[r2SCAN with HSE06 band edges] orthorhombic TiY₂O₅ (Pnma, No. 62), native Y interstitial (remark: further charges may be stable): ZPL for capture of a valence-band hole (initial charge state +2) = 3.65 eV, relaxation energy for hole capture in charge state +2 = 0.85 eV, emission peak energy for radiative hole capture in charge state +2 = 2.81 eV, free-to-bound emission linewidth at room temperature (hole capture in charge state +2) = 0.63 eV
[r2SCAN with HSE06 band edges] RuMg₂LiH₇ (P6₃/mmc, No. 194), native Li interstitial, assuming phase equilibrium with the bulk decomposition products: energy of defect formation with the Fermi level at the gap centre = -0.65 eV
[r2SCAN with HSE06 band edges] La₂Si₂O₇ (C2/m, No. 12), Mg on the La site (remark: further charges may be stable): emission FWHM at room temperature for electron capture in charge state 0 = 0.77 eV
[r2SCAN+rVV10] InSr₁₁Sb₉ (1 0 1) surface (Iba2, No. 45), Sb termination above SrSb and, on the other side, Sr termination above Sr and Sb: avg. surface energy γ_s = 0.77 J m-2, mean surface stress (f_xx + f_yy)/2 (tension positive) = 0.5 N/m
[DFT-HSE06] BaTiO3 (Amm2), La on Ba's site (remark: further charges may be stable; By its imaginary polar vibration the perfect crystal would distort at 0 K, and these numbers are for the undistorted form): free-to-bound emission linewidth at room temperature (hole capture in charge state 0) = 0.67 eV
[DFT-HSE06] ordered Hf₀.₅Zr₀.₅O₂ (Pc, No. 7), complex formed by W on the Hf site and an O vacancy, ordered alloy phase (remark: some electrons of W_Hf–v_O(-4) may be the host's own; some electrons of W_Hf(-6) may be the host's own; W_Hf(-6) may not be converged; the host may rearrange around W_Hf(-6)): complex binding energy (Fermi energy at the conduction band edge, > 0 is attractive) = 0.92 eV
[r2SCAN+rVV10 with HSE06 band edges] Cs3Pr2PmS6 (C2/m), Pm vacancy, in the growth that favours it most (remark: further charges may be stable): defect formation energy at the valence band maximum (q = +3) = 1.12 eV, defect formation energy at the valence band maximum (q = +2) = 1.85 eV, defect formation energy at the valence band maximum (q = +1) = 2.36 eV, defect formation energy at the valence band maximum (q = 0) = 3.91 eV, defect formation energy at the valence band maximum (q = -1) = 4.96 eV, defect formation energy at the valence band maximum (q = -2) = 6.21 eV
[PBE0] baddeleyite (ZrO₂), complex formed by Cl on the O site and Ga on the Zr site: E(0/−2) - E_VBM = 5.38 eV
[DFT-r2SCAN] Zr₅Si₂Te (1 0 1) surface (I4/mcm, No. 140), Zr termination above Zr and Zr: work function = 3.38 eV
[DFT-r2SCAN] MoBa₃O₆ (1 0 0) surface (C2/m, No. 12), O termination above Ba, from the bulk band edges: ionization potential = 3.91 eV
[DFT-HSE06] Ba2TiS4 (P21/m), Cl on S's site, site 2e at 0.63 0.25 0.95 (remark: further charges may be stable): E(+1/0) - E_VBM = 2.33 eV, E_CBM - E(+1/0) = 0.97 eV
[r2SCAN+rVV10 with HSE06 band edges] BeCd₄Se₅ (I-4, No. 82), antisite Se on the Cd sublattice (remark: further charges may be stable): emission FWHM at room temperature for electron capture in charge state +1 = 0.40 eV